Within optB88-vdW//rev-vdW-DF2, the reaction cyclo[CCCCHCH]* → CCHCHCC* on Sc/Si-terminated ScSi(010) (axes c < a < b) (remark: not checked against measurements) is found to have a reaction energy (each species adsorbed separately) of 0.79 eV.